Calculated properties

r²SCAN+rVV10 shifted to the HSE06 gap run on KAgPuBr5 in C2/c finished: onset of direct absorption at 1 per μm = 3.25 eV, theoretical onset above band gap = 0.05 eV, onset of direct absorption at 10 per μm = 5.58 eV, direct absorption at 589 nm = 0.00 per μm, efficiency of an ideal solar cell 0.5 μm thick by direct absorption = 1.8 %
r²SCAN+rVV10 shifted to the HSE06 gap run on C16H10AgF6N4O2Sb in P-1 finished: onset of direct absorption at 1 per μm = 3.95 eV, theoretical onset above band gap = 0.01 eV, onset of direct absorption at 10 per μm = 4.22 eV, direct absorption at 589 nm = 0.00 per μm, efficiency of an ideal solar cell 0.5 μm thick by direct absorption = 0.0 %
r²SCAN+rVV10 shifted to the HSE06 gap run on C2H8CdCl2N4S2 in Pmn21 finished: onset of direct absorption at 1 per μm = 4.91 eV, theoretical onset above band gap = 0.28 eV, onset of direct absorption at 10 per μm = 5.09 eV, direct absorption at 589 nm = 0.00 per μm, efficiency of an ideal solar cell 0.5 μm thick by direct absorption = 0.0 %
r²SCAN+rVV10 shifted to the HSE06 gap run on C4H14CaN2O7 in P-1 finished: onset of direct absorption at 1 per μm = 6.58 eV, theoretical onset above band gap = 0.35 eV, onset of direct absorption at 10 per μm = 7.30 eV, direct absorption at 589 nm = 0.00 per μm, efficiency of an ideal solar cell 0.5 μm thick by direct absorption = 0.0 %
r²SCAN shifted to the HSE06 gap run on LiCa4F10 in C2/m finished: onset of direct absorption at 1 per μm = 3.76 eV, theoretical onset above band gap = 0.02 eV, onset of direct absorption at 10 per μm = 3.99 eV, direct absorption at 589 nm = 0.00 per μm, efficiency of an ideal solar cell 0.5 μm thick by direct absorption = 0.4 %
r²SCAN+rVV10 shifted to the HSE06 gap run on Li2(O2)Br2 in C2/m finished: onset of direct absorption at 1 per μm = 3.41 eV, theoretical onset above band gap = 0.16 eV, onset of direct absorption at 10 per μm = 8.00 eV, direct absorption at 589 nm = 0.00 per μm, efficiency of an ideal solar cell 0.5 μm thick by direct absorption = 1.5 %
r²SCAN+rVV10 shifted to the HSE06 gap run on C14H14Br2N6O in P-1 finished: onset of direct absorption at 1 per μm = 3.83 eV, theoretical onset above band gap = 0.03 eV, onset of direct absorption at 10 per μm = 3.90 eV, direct absorption at 589 nm = 0.00 per μm, efficiency of an ideal solar cell 0.5 μm thick by direct absorption = 0.2 %
r²SCAN shifted to the HSE06 gap run on Na6Cu9(PO4)8 in P-1 finished: onset of direct absorption at 1 per μm = 3.87 eV, theoretical onset above band gap = 0.30 eV, onset of direct absorption at 10 per μm = 4.18 eV, direct absorption at 589 nm = 0.00 per μm, efficiency of an ideal solar cell 0.5 μm thick by direct absorption = 0.2 %
r²SCAN+rVV10 shifted to the HSE06 gap run on C21H19P in P1 finished: onset of direct absorption at 1 per μm = 3.74 eV, theoretical onset above band gap = 0.14 eV, onset of direct absorption at 10 per μm = 3.79 eV, direct absorption at 589 nm = 0.00 per μm, efficiency of an ideal solar cell 0.5 μm thick by direct absorption = 0.4 %
r²SCAN shifted to the HSE06 gap run on Dy2Te4O11 in C2/c (remark: 4f levels left out) finished: onset of direct absorption at 1 per μm = 4.74 eV, theoretical onset above band gap = 0.12 eV, onset of direct absorption at 10 per μm = 4.85 eV, direct absorption at 589 nm = 0.00 per μm, efficiency of an ideal solar cell 0.5 μm thick by direct absorption = 0.0 %
r²SCAN+rVV10 shifted to the HSE06 gap run on Ra3SrS4 in Cmmm finished: onset of direct absorption at 1 per μm = 3.26 eV, theoretical onset above band gap = 0.07 eV, onset of direct absorption at 10 per μm = 3.89 eV, direct absorption at 589 nm = 0.00 per μm, efficiency of an ideal solar cell 0.5 μm thick by direct absorption = 2.5 %
r²SCAN+rVV10 shifted to the HSE06 gap run on C16H19OP in Pc finished: onset of direct absorption at 1 per μm = 5.06 eV, theoretical onset above band gap = 0.09 eV, onset of direct absorption at 10 per μm = 5.07 eV, direct absorption at 589 nm = 0.00 per μm, efficiency of an ideal solar cell 0.5 μm thick by direct absorption = 0.0 %
r²SCAN+U shifted to the HSE06 gap run on RaY2NiO5 in Immm finished: onset of direct absorption at 1 per μm = 4.62 eV, theoretical onset above band gap = 0.67 eV, onset of direct absorption at 10 per μm = 5.00 eV, direct absorption at 589 nm = 0.00 per μm, efficiency of an ideal solar cell 0.5 μm thick by direct absorption = 0.0 %
r²SCAN shifted to the HSE06 gap run on RaWO4 in I41/a finished: onset of direct absorption at 1 per μm = 6.55 eV, theoretical onset above band gap = 0.12 eV, onset of direct absorption at 10 per μm = 6.66 eV, direct absorption at 589 nm = 0.00 per μm, efficiency of an ideal solar cell 0.5 μm thick by direct absorption = 0.0 %
r²SCAN+rVV10 shifted to the HSE06 gap run on C8H14NO7V in P-1 finished: onset of direct absorption at 1 per μm = 3.46 eV, theoretical onset above band gap = 0.01 eV, onset of direct absorption at 10 per μm = 3.46 eV, direct absorption at 589 nm = 0.00 per μm, efficiency of an ideal solar cell 0.5 μm thick by direct absorption = 1.0 %
r²SCAN shifted to the HSE06 gap run on RbHS2O7 in P21/c finished: onset of direct absorption at 1 per μm = 8.48 eV, theoretical onset above band gap = 1.01 eV, onset of direct absorption at 10 per μm = 9.09 eV, direct absorption at 589 nm = 0.00 per μm, efficiency of an ideal solar cell 0.5 μm thick by direct absorption = 0.0 %